First-principles data

We ran vdW-DF-cx on Hf2Ru (P4/mmm, No. 123) and found that its density of states within about 0.2 eV of the Fermi level is 0.721 states/eV per atom.